{"compound": "KMnCl3", "space_group": "Pnma", "method": "r2SCAN+U", "stiffness coefficient c44 [GPa]": 14.2, "stiffness coefficient c55 [GPa]": 11.5, "stiffness coefficient c66 [GPa]": 19.0}
{"compound": "Ni1 P4 W3", "space_group": "Pm", "method": "r²SCAN", "stiffness coefficient c11 [GPa]": 295, "stiffness coefficient c12 [GPa]": 154, "stiffness coefficient c13 [GPa]": 182, "stiffness coefficient c22 [GPa]": 273, "stiffness coefficient c23 [GPa]": 128, "stiffness coefficient c33 [GPa]": 372}
{"compound": "F6 Fe1 In1", "space_group": "R-3", "method": "r2SCAN+U", "stiffness coefficient c15 [GPa]": -5.9}
{"compound": "Rh3 Si4", "space_group": "Pnma", "method": "r²SCAN", "stiffness coefficient c11 [GPa]": 371, "stiffness coefficient c12 [GPa]": 128, "stiffness coefficient c13 [GPa]": 116, "stiffness coefficient c22 [GPa]": 296, "stiffness coefficient c23 [GPa]": 155, "stiffness coefficient c33 [GPa]": 302}
{"compound": "GeS (germanium monosulfide)", "space_group": "P6_3mc", "method": "r2SCAN+rVV10", "stiffness coefficient c11 [GPa]": 87.7, "stiffness coefficient c12 [GPa]": 25.2, "stiffness coefficient c13 [GPa]": 16.4, "stiffness coefficient c33 [GPa]": 17.5, "stiffness coefficient c44 [GPa]": 10.0}
{"compound": "Ca6 In2 N1", "space_group": "Fm-3m", "method": "r²SCAN", "remark": "elastically unstable", "stiffness coefficient c11 [GPa]": 30.9, "stiffness coefficient c12 [GPa]": 36.6, "stiffness coefficient c44 [GPa]": 33.0}
{"compound": "La2 O5 Re1", "space_group": "I4/m", "method": "r²SCAN", "stiffness coefficient c16 [GPa]": -21.2}
{"compound": "Cu1 Sc3 Te2 Zr3", "space_group": "P-62m", "method": "r²SCAN", "stiffness coefficient c11 [GPa]": 179, "stiffness coefficient c12 [GPa]": 64.9, "stiffness coefficient c13 [GPa]": 61.9, "stiffness coefficient c33 [GPa]": 174, "stiffness coefficient c44 [GPa]": 78.4}